First-principles data

Q: What does HSE06 give for PdThTe2 [P3m1, #156]?
A: The calculated lowest direct bandgap is 1.87 eV and the calculated band gap with SOC is 1.14 eV.

Task: estimate the HSE06 result for InAsO3 [Pnma, #62].
Answer: calculated lowest direct bandgap 3.47 eV

Q: What does HSE06 give for AlHS [Pnnm]?
A: The calculated lowest direct bandgap is 4.40 eV.

Task: estimate the HSE06 result for K2NiF4-type Sr2TiO4.
Answer: calculated lowest direct bandgap 3.71 eV

Task: estimate the HSE06 result for Rb2ZrTe3 [P21/c, #14].
Answer: calculated lowest direct bandgap 0.81 eV

Task: estimate the HSE06 result for Nb3VO8 [Cm, #8].
Answer: calculated lowest direct bandgap 0.48 eV

Task: estimate the HSE06 result for Na2PtTe2 [Cmc21, #36].
Answer: calculated lowest direct bandgap 2.05 eV and calculated band gap with SOC 1.36 eV

Q: What does HSE06 give for Ag2HgGeSe3S [Cm, #8]?
A: The calculated lowest direct bandgap is 0.83 eV and the calculated band gap with SOC is 0.80 eV.